With DFT-PBEsol, we obtain for the (11-20) surface of Ag2TaNbO6 in R-3 (10.9 Å film) a mean distance to the nearest neighbour of 1.959 Å, a distance between the film's outermost nuclei of 10.39 Å and a shortest distance between two atoms of 1.824 Å.
Calculations on the (010) surface of Si2P2O in Cmc21 (6.4 Å film) with DFT-PBE yield a mean distance to the nearest neighbour of 1.901 Å, a distance between the film's outermost nuclei of 2.899 Å and a shortest distance between two atoms of 1.670 Å.
With DFT-PBEsol, we obtain for a (0001) film of Ti (titanium) (about 12 Å thick, with Al for the outermost Ti) a mean distance to the nearest neighbour of 2.827 Å, a height between the outermost atoms of 9.133 Å and a distance from a replaced site to the nearest atom of the rest of the film of 2.848 Å.
Calculations on the (010) surface of ZrTi2N3 in Immm (6.5 Å film) with DFT-PBEsol yield a mean distance to the nearest neighbour of 2.088 Å, a distance between the film's outermost nuclei of 4.496 Å and a shortest distance between two atoms of 2.007 Å.
With DFT-PBEsol, we obtain for the rocksalt lead sulfide (0 0 1) surface (14.8 Å film) a mean distance to the nearest neighbour of 2.817 Å, a distance between the film's outermost nuclei of 11.59 Å and a shortest distance between two atoms of 2.778 Å.
Calculations on the orthorhombic ordered Mg0.25Cd0.25Zn0.5O (0 1 0) surface in Amm2 (4.0 Å film) with DFT (r2SCAN) yield a mean distance to the nearest neighbour of 1.940 Å, a distance between the film's outermost nuclei of 2.784 Å and a shortest distance between two atoms of 1.913 Å.
With DFT-PBEsol, we obtain for the (010) surface of Ni2GeSi in P21/m (3.4 Å film) a mean distance to the nearest neighbour of 2.237 Å, a distance between the film's outermost nuclei of 3.064 Å and a shortest distance between two atoms of 2.200 Å.
With DFT-PBE, we obtain for a (11-20)-oriented surface of rhombohedral LiBiO3 (lithium bismuthate) in R-3c (8.2 Å film) a mean distance to the nearest neighbour of 1.973 Å, a distance between the film's outermost nuclei of 7.520 Å and a shortest distance between two atoms of 1.851 Å.
With DFT-PBE, we obtain for a (0 0 1)-oriented surface of baddeleyite (zirconia) (5.3 Å film) a mean distance to the nearest neighbour of 1.997 Å, a distance between the film's outermost nuclei of 4.516 Å and a shortest distance between two atoms of 1.982 Å.
With DFT-PBE, we obtain for a (110) film of PPbSY (about 12 Å thick (on the ordered crystal's own axes), with Bi for the outermost Y) a mean distance to the nearest neighbour of 2.788 Å, a height between the outermost atoms of 8.947 Å and a distance from a replaced site to the nearest atom of the rest of the film of 2.699 Å.
With DFT-PBEsol, we obtain for the delafossite CoO2Pt (11-20) surface (8.4 Å film) a mean distance to the nearest neighbour of 1.889 Å, a distance between the film's outermost nuclei of 6.999 Å and a shortest distance between two atoms of 1.837 Å.
With DFT-PBEsol, we obtain for the orthorhombic Cs2CuNbSe4 (1 0 0) surface in Fddd (5.7 Å film) a mean distance to the nearest neighbour of 2.656 Å, a distance between the film's outermost nuclei of 6.394 Å and a shortest distance between two atoms of 2.273 Å.
Calculations on a (0 1 0)-oriented surface of orthorhombic TiSi (titanium monosilicide) in Cmmm (6.2 Å film) with DFT-PBEsol yield a mean distance to the nearest neighbour of 2.617 Å, a distance between the film's outermost nuclei of 4.117 Å and a shortest distance between two atoms of 2.616 Å.
Calculations on the (010) surface of NbW2Mo2 in Fmmm (9.0 Å film) with DFT-PBEsol yield a mean distance to the nearest neighbour of 2.679 Å, a distance between the film's outermost nuclei of 6.783 Å and a shortest distance between two atoms of 2.639 Å.
Calculations on the (100) surface of TaNbAsP in Imm2 (6.7 Å film) with DFT (LDA) yield a mean distance to the nearest neighbour of 2.462 Å, a distance between the film's outermost nuclei of 5.255 Å and a shortest distance between two atoms of 2.362 Å.
With DFT-PBE, we obtain for the half-Heusler MnNiSb (1 1 0) surface (10.4 Å film) a mean distance to the nearest neighbour of 2.507 Å, a distance between the film's outermost nuclei of 8.586 Å and a shortest distance between two atoms of 2.402 Å.
Calculations on the (010) surface of TiPdSi2 in P21/m (5.3 Å film) with DFT-PBE yield a mean distance to the nearest neighbour of 2.445 Å, a distance between the film's outermost nuclei of 4.115 Å and a shortest distance between two atoms of 2.356 Å.
With PBE+D3(BJ), we obtain for a sheet of monoclinic HfSSe5Sn2 in Cm (2 layers) a mean distance to the nearest neighbour of 2.644 Å, a height between the outermost atoms of 9.456 Å and a mean spacing of the layers of 6.078 Å.
Calculations on a sheet of monoclinic AgF2 (silver(II) fluoride) in P21/c (1 layer) with PBE+D3(BJ) yield a mean distance to the nearest neighbour of 2.099 Å, a height between the outermost atoms of 1.837 Å and a lattice constant b of 5.983 Å.
With DFT-PBEsol, we obtain for the hcp nickel (0001) surface (14.1 Å film) a mean distance to the nearest neighbour of 2.436 Å, a distance between the film's outermost nuclei of 12.00 Å and a shortest distance between two atoms of 2.431 Å.
With DFT-PBE, we obtain for the orthorhombic ordered Mg0.2Cd0.8Te (1 0 0) surface in Imm2 (9.3 Å film) a mean distance to the nearest neighbour of 2.805 Å, a distance between the film's outermost nuclei of 7.536 Å and a shortest distance between two atoms of 2.768 Å.
Calculations on the (110) surface of cubic SrF2 in Fm-3m (12.2 Å film) with DFT (r2SCAN) yield a mean distance to the nearest neighbour of 2.460 Å, a distance between the film's outermost nuclei of 10.23 Å and a shortest distance between two atoms of 2.411 Å.
With DFT-PBEsol, we obtain for the (110) surface of tetragonal WSi2 in I4/mmm (13.6 Å film) a mean distance to the nearest neighbour of 2.544 Å, a distance between the film's outermost nuclei of 11.42 Å and a shortest distance between two atoms of 2.493 Å.
Calculations on a (1 0 0)-oriented surface of monoclinic NbAs2 (niobium diarsenide) in C2/m (8.1 Å film) with DFT-PBEsol yield a mean distance to the nearest neighbour of 2.612 Å, a distance between the film's outermost nuclei of 6.349 Å and a shortest distance between two atoms of 2.565 Å.